Calculated properties

Q: What does HSE12s give for Mg$_{2}$SnGe$_{2}$O$_{8}$ (C2/m, monoclinic) (remark: doubtful: it includes the strain energy of another functional's geometry)?
A: The ΔE$_{mix}$ vs. C2/m Mg$_{2}$Ge$_{3}$O$_{8}$ and C2/m Mg$_{2}$Sn$_{3}$O$_{8}$ is 24.69 meV/atom.